formula, method, remark, "log10 of the reverse rate constant in s⁻¹ at 300 °C, per site at unit coverages"
reaction MoCp(NO)* → Mo(NO)* + (Cp)* on Mo(321), harmonic transition-state theory on r²SCAN+rVV10//rev-vdW-DF2, the same calculation in rev-vdW-DF2 missed its lab check on barriers; a ligand is bound by another atom than usual; DFT didn't follow the whole path, 2.3